Simulation summary

Crystal  System  Theory  d$_{min}$(C_molecule–Mo_surface) [Å]  d$_{min}$(O_molecule–Mo_surface) [Å]  Percentage elongation of the most stretched C-O bond of the adsorbate [%]  Q$_{Bader}$(adsorbate) [e]
Mo (110), bare  CF3COOH adsorbed, 1.12 nm² cell  r2SCAN+rVV10  2.21  2.15  18  -1.16